Computed values

the reaction Ir(cod)(Cp)* → Ir(cyclo[CCHCHCHCH])(cod)* + H* on Ir(211) precovered with 7.7 NH per nm² (1.82 nm² cell, cod: 1,5-cyclooctadiene) was studied in r2SCAN+rVV10//rev-vdW-DF2 (remark: the same calculation in rev-vdW-DF2 missed its lab check on clean surfaces' barriers; an adsorbate's ring lies on the surface, and has nearly left its metal), where its energy barrier for the surface reaction from the adsorbed initial state equals 1.15 eV. Hf (hafnium) (P63/mmc, #194) ([10-10] tensile deformation with full transverse and shear relaxation) was studied in r2SCAN (remark: past the first instability in r2SCAN), where its strain energy at 22.5% tensile strain equals 288.7 meV/atom, its strain energy at 25% tensile strain equals 329.9 meV/atom and its strain energy at 27.5% tensile strain equals 368.9 meV/atom. Within r2SCAN + transition-state theory, interstitial H in amorphous Sn-Zn oxide (Sn:Zn = 1:2) (mean over sites) (remark: a learned potential made the glass; not checked against measurements; leaves out hops that are too fast for the theory, which lowers the mean) is found to have a log₁₀ Γ (Γ in s⁻¹), minimum-barrier O-to-O proton hop, charge +1, T = 100 °C of 6.2, a log₁₀ Γ (Γ in s⁻¹), minimum-barrier O-to-O proton hop, charge +1, T = 250 °C of 8.2 and a log₁₀ Γ (Γ in s⁻¹), minimum-barrier O-to-O proton hop, charge +1, T = 400 °C of 9.1. Within r2SCAN, a freestanding nanowire (growth direction [100], diameter 0.78 nm) of TiSi2 (titanium disilicide) (Cmcm, #63) (Ti4Si8 per period, 12 atoms in total) (remark: magnetic here, unlike the bulk, perhaps spuriously) is found to have a mean relative bond-length change Δd/d0 on relaxing the ideal bulk-truncated structure of -1.5 % and a maximum internuclear distance across the wire of 7.5 Å.